optB86b-vdW run on a bilayer of MoSSe (Se-Mo-S from the bottom) on MoSSe (S-Mo-Se from the bottom) in AbA AbA stacking, under a vertical pressure of 2 GPa, sites lettered from the bottom, anions in capitals (remark: not checked against measurements; sensitive to the choice of valence shells) finished: energy (enthalpy) relative to AbA BcB stacking = 129.74 meV per unit cell, interlayer spacing between the facing atomic planes = 3.568 Å